amorphous Al2O3 with 7.2×10¹⁴ OH/cm², MoO2Cl2 adsorbed on a full inhibitor layer of pyrrole (bound by pyrrole + OH* → C4H4N* + H2O; 2.7 per nm²), 1.11 nm² of surface per supercell by transition-state theory on rev-vdW-DF2//r²SCAN+rVV10 (remark: not checked against measurements; one patch of a glass that a learned potential made; the slab has a lower form; with estimated vibrations) → Arrhenius activation energy of molecular desorption at 400 °C 0.97 eV, log10 k_des (k_des in s⁻¹) for desorption of the intact molecule at 250 °C 8.3, log10 k_des (k_des in s⁻¹) for desorption of the intact molecule at 400 °C 10.4, log10 k_des (k_des in s⁻¹) for desorption of the intact molecule at 550 °C 11.8
bixbyite indium sesquioxide, germanium–nitrogen defect pair (Ge_In–N_O), charge +3, spin 1/2, on the In site with 6 O at a mean 2.19 Å, about C1 symmetry, nucleus: In with 6 O at 2.11 to 2.30 Å, 3.21 Å from the atom with the most spin by HSE06 (remark: the isotropic part lacks core polarization) → ¹¹⁵In isotropic hyperfine constant 64.4 MHz, ¹¹⁵In dipolar hyperfine coupling T (A∥ = A_iso + 2T) 7.06 MHz
amorphous HfO2 with 6.7 OH per nm², bis(cyclopentadienyl)dimethylhafnium adsorbed on a full inhibitor layer of butanethiol (bound by BuSH + OH* → C4H9S* + H2O; 3.3 per nm²), less one molecule per cell,, 1.19 nm² cell by transition-state theory on rev-vdW-DF2//r²SCAN+rVV10 (remark: not checked against measurements; one patch of a glass that a learned potential made; with estimated vibrations) → Arrhenius activation energy of molecular desorption at 250 °C 0.63 eV, log10 k_des (k_des in s⁻¹) for desorption of the intact molecule at 150 °C 10.3, log10 k_des (k_des in s⁻¹) for desorption of the intact molecule at 250 °C 11.7, log10 k_des (k_des in s⁻¹) for desorption of the intact molecule at 350 °C 12.7
amorphous In-Zn oxide (In:Zn = 1:1), In atom (neighbours O at 2.07, 2.08, 2.12, 2.18 and 2.30 Å; nearest metal Zn at 3.04 Å), defect-free, quenched sample 4 by r²SCAN ΔSCF (remark: not checked against measurements; a learned potential made the glass) → ΔEB(In 3d) with respect to the pristine-film In average 0.04 eV
ordered Hf0.5Zr0.5O2 (space group Pc), hydrogen–oxygen defect pair (H_i–O_i), polar orthorhombic phase, Hf and Zr in alternate (001) planes, charge -1, on the O site with 2 Hf at 2.04 to 2.14 Å and 1 Zr at 2.17 Å, atom: O with 1 H at 0.98 Å, 1 Hf at 2.13 Å, 2 Zr at 2.24 to 2.34 Å and 5 O at 2.35 to 2.75 Å, part of the defect by PBEsol ΔSCF on r²SCAN geometries (remark: such values missed their lab check) → O 1s core-level binding energy shift relative to the average over O sites in the perfect crystal 0.84 eV
α-quartz silicon(IV) oxide (space group P3221), antimony substitutional on silicon (Sb_Si), charge 0, spin 1/2, about C1 symmetry, nucleus: Si with 4 O at 1.61 to 1.62 Å, 3.34 Å from the atom with the most spin by r²SCAN on HSE06 geometries (remark: the isotropic part lacks core polarization) → isotropic hyperfine constant a(²⁹Si) -14.3 MHz, ²⁹Si dipolar hyperfine coupling T (A∥ = a_iso + 2T) -0.96 MHz
the gas-phase ion-pair formation e⁻ + FeBr(CO)3 → FeBr(CO)2⁻ + CO⁺ + e⁻ by r²SCAN-D4//ωB97X-D3(BJ) (remark: not checked against measurements; the double hybrid and the other functionals disagree; a ground state's spin is unsure) → thermochemical threshold Eth(0 K) 12.59 eV
(001)Si/SiO2 structure (model no. 2), Si atom (bonded to 1 H at 1.48 Å, 2 O at 1.64 to 1.65 Å and 1 Si at 2.45 Å; 0.9 Å into the amorphous SiO2 from the interface) in a stack by PBEsol ΔSCF on HSE06 geometries (remark: atoms' shifts narrowly missed their lab check; one small model of the interface; the frozen core made Si's shifts 12% too large in test molecules; includes this model's interface dipole) → Si 2p core-electron binding energy shift (ΔCEBE), with the average inside the silicon set to zero 2.13 eV, initial-state ΔBE(Si 2p) vs. mean line in the Si interior 1.00 eV, screening contribution to the Si 2p binding energy shift relative to the average in the interior of the Si layer 1.13 eV
wurtzite AlN with In on 50% of the cation sites, stress-free, one quasi-random Al24In24N48 cell, single domain by PBEsol (remark: not checked against measurements) → e33 piezoelectric coefficient 1.28 C/m2, e31 piezoelectric coefficient -0.59 C/m2, e15 piezoelectric coefficient -0.40 C/m2, effective e31 of a clamped film -1.03 C/m2
surface-bound SiCl3N(C(CH3)(NCH(CH3)2))(CH(CH3)2) on the Si-terminated (111) facet of NiSi2 by rev-vdW-DF2 (remark: a lower, chelated state may have been missed) → change in zero-point energy upon adsorption -0.01 eV, total net Bader charge summed over the adsorbate atoms -0.08 e, adsorption-induced work function shift Δφ for a surface area of 1.54 nm² per adsorbate -0.12 eV, upper end of the adsorbate's harmonic vibrational spectrum 3065 cm⁻¹
wurtzite Al0.67Sc0.33N alloyed with La at 16.7% of the cation sites, (0001) growth plane, -3% biaxial strain, disorder represented by a single quasi-random Al24Sc16La8N48 supercell by PBEsol (remark: not checked against measurements) → piezoelectrically stiffened longitudinal sound velocity along the c axis 7.41 km s⁻¹
gaseous RhF5, name: rhodium pentafluoride by ωB97M-V//ωB97X-D3(BJ) → energy change of the cation on relaxation from the neutral geometry -0.23 eV, change in anion energy upon geometry optimization from the neutral structure -0.50 eV
gas-phase reaction SiCl3(CH2CH2CH3) + Si(OH)(OSiH3)3 → Si(OSiH3)3(OSiCl2(CH2CH2CH3)) + HCl, second reactant: a molecular model of a lone silanol; surface modeled: silica by transition-state theory with Eckart tunneling on r²SCAN-D4//ωB97X-D3(BJ) (remark: not checked against measurements; part of the path wasn't followed, so the barrier may be higher) → decadic logarithm of the reaction rate constant in cm³ per molecule per second at 100 °C in the high-pressure limit -25.4, decadic logarithm of the reaction rate constant in cm³ per molecule per second at 200 °C in the high-pressure limit -23.8, decadic logarithm of the reaction rate constant in cm³ per molecule per second at 300 °C in the high-pressure limit -22.8, decadic logarithm of the reaction rate constant in cm³ per molecule per second at 400 °C in the high-pressure limit -22.0
CH2OH* dissociation to CHOH* + H* at the (111) surface of nickel by harmonic transition-state theory on RPBE//rev-vdW-DF2 → log10 of the forward rate constant in s⁻¹ at 200 °C 10.6, log10 of the forward rate constant in s⁻¹ at 300 °C 11.1, log10 of the forward rate constant in s⁻¹ at 400 °C 11.5, lg(k_rev/s⁻¹) at 300 °C, site-normalised, unit coverages 7.4
amorphous GaZnO_x (Ga/Zn = 2/1), O atom (of a hydroxyl; neighbours Ga at 1.95 Å (which has 5 O), Zn at 2.10 Å (4 O), Zn at 2.10 Å (5 O); H at 1.000 Å; 1.0 Å from the defect) at interstitial H (charge +1; as a hydroxyl; nearest metals Ga at 2.4 Å, Zn at 2.5 Å, Zn at 2.5 Å, Ga at 2.7 Å and Ga at 2.8 Å) by r2SCAN (remark: not checked against measurements; a learned potential made the glass; without the cell's charged background, about 0.2 eV higher per unit of positive charge; with the core hole its sign may differ) → initial-state O 1s core-level shift (CLS) from the mean O binding energy in the defect-free film 1.19 eV, change in the atom's initial-state O 1s binding energy on introducing the defect 1.82 eV
dissociative electron attachment to gas-phase AlH2(OH) yielding H⁻ and AlH(OH) by ωB97M-V//ωB97X-D3(BJ) (remark: not checked against measurements) → thermochemical threshold Eth(0 K) 2.88 eV
SiH2F2* → SiHF2* + H* on the Si-terminated CoSi2(111) surface by rev-vdW-DF2 (remark: the saddle is mainly another motion than the bond's breaking) → d(Si–H) at the transition state for the bond being cleaved 1.52 Å, imaginary frequency of the transition state (magnitude, rigid slab) 73 cm⁻¹, q_ads(TS), net Bader charge -0.02 e, ZPE(TS) − ZPE(reactant state) -0.03 eV
wurtzite AlN with Sc on 4.17% of the cation sites, stress-free, one quasi-random Al46Sc2N48 cell, lowest unconstrained path found for polarization reversal in 48 formula units by r²SCAN+rVV10 → saddle-point volume per cation site 21.44 Å3, saddle-point c/a ratio 1.613, calculated bandgap (at the transition state) 4.3 eV
gaseous AlF3(NCMe), name: (acetonitrile)trifluoroaluminium by ωB97M-V without VV10//ωB97X-D3(BJ) → magnitude of the dipole moment 9.86 D
gaseous [InCl2(NMe2)]2 by PBE0-D3(BJ) → magnitude of the dipole moment 0.24 D, E(HOMO) -8.05 eV, calculated ΔE_HOMO-LUMO 6.12 eV, ZPE 448.9 kJ mol⁻¹, S°_298 593 J/(mol K), harmonic wavenumber of the strongest infrared band 939 cm⁻¹
single gas-phase pair of neutral He and Mn atoms, lowest-energy spin-unrestricted solution found by scalar-relativistic Hartree-Fock (remark: unlike r2SCAN's) → twice the total spin projection (2S_z) at 0.25 Å 1, twice the total spin projection (2S_z) at 0.3 Å 1, twice the total spin projection (2S_z) at 0.35 Å 3, twice the total spin projection (2S_z) at 0.7 Å 3, twice the total spin projection (2S_z) at 1 Å 5, twice the total spin projection (2S_z) at 1.1 Å 5
gas-phase reaction Al(CH2CHCH2)(CH3)2 → Al(CH3)2 + CH2CHCH2 by optB88-vdW//PBE0-D3(BJ) (remark: not checked against measurements) → ΔrH(298 K) 265.5 kJ mol⁻¹
monoclinic HfO2(010) between W(110) electrodes, W atom (bonded to 2 O at 2.21 to 2.23 Å, 7 W at 2.74 to 3.35 Å and 1 Hf at 3.61 Å; in the electrode's outer plane) in a stack by LAK ΔSCF on r²SCAN geometries (remark: atoms' shifts narrowly missed their lab check; one small model of the interface) → W 4f7/2 binding energy relative to the Fermi level, calibrated to one measured line 31.59 eV, W 4f chemical shift from the mean binding energy in the electrode interior 0.52 eV
the gas-phase dissociation SnH(NH2)⁺ → SnH⁺ + NH2 by ωB97M-V//ωB97X-D3(BJ) (remark: not checked against measurements) → fragmentation energy at 0 K 1.96 eV